amorphous InGaZnO_x (In/Ga/Zn molar ratio 3/1/1), O atom (bonded to 3 Ga at 1.87 to 1.90 Å), undefected host, quenched structure no. 3 / HSE06 on r2SCAN geometries (remark: such values missed their lab check; a learned potential made the glass) / quadrupole coupling C_Q of ¹⁷O 6.47 MHz
the reaction MoO2Br2* → MoOBr2* + O* on Mo(110) / r2SCAN+rVV10//rev-vdW-DF2 (remark: the same calculation in rev-vdW-DF2 missed its lab check; it probably has a faster way to split; further bonds break past the saddle) / activation barrier from the adsorbed reactant 0.34 eV / energy of the transition state relative to the gas-phase reactant -5.71 eV
molecular N2 trapped interstitially in an amorphous In/Ga/Zn oxide, In:Ga:Zn = 4:2:3, at the edge of a void, where it stays intact as N2 at net charge 0, neither N attached to a metal, electron chemical potential at the CBM, N2 gas reservoir / HSE06 (remark: a learned potential made the glass; not checked against measurements; without dispersion; one site in one model) / formation energy (charge 0) 2.37 eV
4H-SiC (P63mc), Al on Si's site next to a vacancy of C, 4H polytype, charge 0, spin 1/2, on the hexagonal site of C and the quasi-cubic site of Si, about Cs symmetry, nucleus: Si with 4 C at 1.88 to 1.89 Å, 3.04 Å from the atom with the most spin, mean of 2 alike / HSE06 / net spin on the atom (in its Voronoi cell) 0.016 electrons / net s spin on the atom (in its PAW sphere) 0.002 electrons / net p spin on the atom (in its PAW sphere) 0.004 electrons / net d spin on the atom (in its PAW sphere) 0.003 electrons
dehydrated a-SiO2 (1.4 free OH nm⁻², strained and exposed Si), reaction BuSH → SBu* + H* (by S-H scission, opening one of the surface's Si-O bonds; BuSH = butanethiol), surface cell area 1.45 nm², p = 10 Pa / transition-state theory on HSE06-D3(BJ)//r2SCAN+rVV10 (remark: r2SCAN+rVV10 missed its lab check on sticking probabilities; one patch of a glass that a learned potential made; the slab has a lower form) / Arrhenius activation energy of the reaction from the adsorbed state (250 °C) 0.44 eV / log10 of the rate constant of the reaction from the adsorbed state in s⁻¹ (250 °C) 8.7 / log10 of the reverse rate constant in s⁻¹ (250 °C) 0.7 / log10 of the forward rate per site in s⁻¹, ignoring the reverse reaction (250 °C) 4.4
CCH2CH2CH(O)CHC adsorbed on Ru(0001) / r2SCAN+rVV10//rev-vdW-DF2 (remark: the same calculation in rev-vdW-DF2 missed its lab check) / formation energy (against CH4(g), H2O(g) and H2(g)) 4.91 eV
amorphous In-Zn oxide (In:Zn = 1:1), O atom (bonded to 3 In and 1 Zn; 2.96 Å from the defect) at an O vacancy holding two H (charge +2; as one H on metal and a hydroxyl; the missing O was bonded to 3 In and 1 Zn; nearest metals Zn at 1.9 Å, In at 2.2 Å, In at 2.2 Å, In at 2.7 Å and Zn at 3.3 Å) / HSE06 on r2SCAN geometries (remark: such values missed their lab check; a learned potential made the glass; the structure isn't a minimum in HSE06) / quadrupole coupling C_Q of ¹⁷O -2.66 MHz
amorphous InGaZnO_x (In/Ga/Zn molar ratio 5/1/3), O atom (bonded to 3 In; 3.94 Å from the defect) at an O vacancy holding two H (charge 0; as two H on metals; the missing O was bonded to 2 In and 1 Zn; nearest metals In at 2.1 Å, In at 2.1 Å, Zn at 2.2 Å, In at 3.2 Å and Zn at 3.2 Å) / r²SCAN (remark: such values missed their lab check; a learned potential made the glass) / quadrupole coupling C_Q of ¹⁷O 2.35 MHz / field-gradient asymmetry η 0.06
Ni5Al3 (Cmmm, orthorhombic), Al–vacancy pair on the Ni sublattice, a < b setting / RPBE + transition-state theory with r2SCAN vibrations (remark: the same calculation in r2SCAN missed its lab check on diffusion in compounds; a lower path may exist) / log10 of the defect's own diffusion coefficient in cm²/s at 300 °C (along b) -18.9
PbBr2(s) → PbBr2(g), chain structure, space group Pnma, 4 formula units per primitive cell / rev-vdW-DF2 (remark: this method missed its lab check on differences between like compounds) / change in zero-point energy on sublimation -1.5 kJ/mol
the aqueous cleavage of the Si-O bond of Si(OH)-O at a corner of the cage Si4O6, whose other corners bear H (a cluster model of SiO2) by HF2⁻, 3 further explicit waters, etchant at 1 mol/L, associative path / ωB97M-V/SMD//B3LYP-D4 (remark: this method missed its lab check; the change with temperature is unreliable) / Gibbs energy barrier at 80 °C (largest rise from the reactants or any minimum reached first) 39.1 kJ/mol / log10 of the Eyring rate per bond in s⁻¹ (80 °C, 1 mol/L of etchant) 7.1
a-GaZnO (Ga:Zn = 1:1), O atom (bonded to 1 Ga and 2 Zn; 2.57 Å from the defect) at an O vacancy (charge 0; the missing O was bonded to 2 Ga and 2 Zn; nearest metals Ga at 1.4 Å, Ga at 1.6 Å, Zn at 2.3 Å, Zn at 2.8 Å and Zn at 2.9 Å) / r²SCAN (remark: such values missed their lab check; a learned potential made the glass) / quadrupole coupling C_Q of ¹⁷O 5.43 MHz / field-gradient asymmetry η 0.24
indium atom replacing selenium in a free-standing 2H-MoSe2 monolayer / r2SCAN+rVV10 / most stable charge with Fermi level in mid gap 0.00 e
Zr5Pb3Sn (P6_3/mcm, hexagonal), relaxed using the r2SCAN functional / r2SCAN + Boltzmann transport with a constant relaxation time (remark: this method missed its lab check on Hall coefficients for a constant mean free path; so anisotropic that a polycrystal's value can lie far from the mean) / ordinary weak-field Hall coefficient at 295 K (negative if electron-like) (field along a) -2.52 ×10⁻¹⁰ m³/C / ordinary weak-field Hall coefficient at 295 K (negative if electron-like) (field along c) 7.54 ×10⁻¹⁰ m³/C / ordinary weak-field Hall coefficient at 295 K (negative if electron-like) (averaged over directions) 0.832 ×10⁻¹⁰ m³/C
gaseous NEt2, name: diethylaminyl radical / r2SCAN-D4//ωB97X-D3(BJ) (remark: this method's mean absolute error is over its lab check's limit) / adiabatic electron affinity 0.60 eV
gaseous ZrCl2(NH2), name: amidodichlorozirconium / binary-encounter-Bethe (BEB) theory on Hartree-Fock orbitals with an ωB97M-V threshold (remark: not checked against measurements; Hartree-Fock's electronic state may differ from DFT's) / total electron-impact ionization cross section at 8 eV 0.102 Å² / total electron-impact ionization cross section at 10 eV 0.395 Å² / total electron-impact ionization cross section at 12 eV 0.685 Å² / total electron-impact ionization cross section at 15 eV 2.26 Å² / total electron-impact ionization cross section at 20 eV 5.44 Å² / total electron-impact ionization cross section at 30 eV 9.39 Å²
bare Cu(111), reaction [C2H4S]H* + RuO4 → [C2H4S]ORuO2(OH)* at a full inhibitor layer of ethanethiol (bound by EtSH → C2H5S* + ½ H2; 6.1 per nm²), 1.48 nm² cell / r2SCAN+rVV10 / reacting H-O distance at the transition state 1.07 Å / reacting C-O distance at the transition state 2.88 Å / reacting C-H distance at the transition state 1.55 Å
*CH3C(CH2)NCCHN → *CH3C(CH)NCCHN + *H on the Al/Co-terminated CoAl(110) facet / harmonic transition-state theory on r2SCAN+rVV10//rev-vdW-DF2 (remark: the same calculation in rev-vdW-DF2 missed its lab check on barriers; the energy of spin polarization is rev-vdW-DF2's; the slab's lower magnetic state isn't used) / log10 of the backward rate constant in s⁻¹ (300 °C, per site at unit coverages) 6.9
Ti2 cluster adsorbed on monolayer MoS2, lowest-energy structure found, unreacted with the surface / HSE06+D3(BJ)//r2SCAN+rVV10 (remark: the same calculation in r2SCAN+rVV10 missed its lab check; rests on an intact structure that is metastable against reacting with the surface) / binding energy per atom against isolated adatoms (positive if bound) 0.44 eV / energy to detach one atom as an isolated adatom 0.87 eV / binding energy per atom against free atoms (positive if bound) 2.85 eV
amorphous In-Ga-Zn oxide (In:Ga:Zn = 1:1:2), In atom (bonded to 6 O; 3.71 Å from the defect) at interstitial H (charge -1; as H on metal; nearest metals Zn at 1.7 Å, Zn at 1.9 Å, In at 2.2 Å, Zn at 2.7 Å and Ga at 3.5 Å) / LAK on r2SCAN geometries (remark: such values missed their lab check, which had only other elements; a learned potential made the glass; usually not the lowest form at this charge) / quadrupole coupling C_Q of ¹¹⁵In 188 MHz
SiI3 adsorbed on Si-terminated Mo5Si3(110) / optB88-vdW//rev-vdW-DF2 (remark: the same calculation in rev-vdW-DF2 missed its lab check; some starts fell apart, so it may be short-lived) / formation energy (against HI(g), SiH4(g) and H2(g)) -3.70 eV
P21/c Hf0.5Zr0.5O2 with 12.5% of the cations replaced by Ce, epitaxially strained to the (001) plane of the polar phase at 0% biaxial strain, in its own lowest-energy orientation, single Hf14Zr14Ce4O64 SQS / r2SCAN+rVV10 (remark: not checked against measurements) / mean static permittivity (at fixed strain) 20.3 / static permittivity normal to the film (at fixed strain, with its long axis along the film's normal and its twofold axis in the film's plane) 17.4 / mean optical permittivity 5.01 / lowest principal static permittivity (at fixed strain) 17.1 / middle principal static permittivity (at fixed strain) 21.4 / highest principal static permittivity (at fixed strain) 22.4
isolated neutral As–Te atom pair, lowest-lying electronic state obtained / scalar-relativistic r2SCAN (remark: the basis may hold a barely bound electron too tightly) / highest occupied orbital energy (0.4 Å apart) -0.83 eV
rutile TiO2 supercell (8 formula units) with 2 Y and 1 W substituting for Ti atoms, minimum-energy arrangement among those tried, cell and ions relaxed to zero stress, Imm2, a ≤ b along the undistorted rutile axes, single-domain state, fixed cell, 0 K / PBEsol (remark: the same calculation in r2SCAN+rVV10 missed its lab check; the cell is polar, so this may be a frozen ferroelectric's response; undoped rutile TiO2 comes out much too soft) / mean static permittivity 52.5 / static permittivity along a 57.9 / static permittivity along b 57.9 / static permittivity along c 41.7